PBEsol ΔSCF on r²SCAN+rVV10 geometries predicts that a surface Cu atom (bonded to 8 Cu, and to Cl and W of the adsorbate; 0.1 Å above the adsorbate-free surface's top heavy atom; one of 2 alike) beside the adsorbed product of the step WCl5 → WCl4* + Cl* on clean Cu(100) (coverage 0.99 per nm²) (remark: its lab check passed, but had no case like this; may be in another magnetic state; the product may have lower forms) has a Cu 2p3/2 core-level binding energy relative to EF (calibrated against one experimental peak) of 932.43 eV and a Cu 2p3/2 core-level shift with respect to the substrate line of -0.39 eV.